Simulation summary

Task: estimate the PBEsol result for TiMo2Al (P4/mmm, tetragonal).
Answer: elastic-constant Debye temperature T_D 437.0 K

Q: What does PET-MAD-S 1.6 (machine-learned potential) give for TiNbB (P3m1, trigonal)?
A: The V/N is 14.4 Å³/atom.